Computed values

According to rVV10, a neutral Br vacancy in Ca2MnBr6 [P-31m] (27-atom cell) has a net magnetic moment of the simulation cell (spin only) of 14 Bohr magnetons and a highest spin moment of any atom of 4.502 Bohr magnetons. At the r²SCAN+rVV10 level, substitutional Sb on the Pb site in F10HPPb2 [P-1] (1-in-4 replacement) shows a net magnetic moment of the simulation cell (spin only) of 1 Bohr magnetons.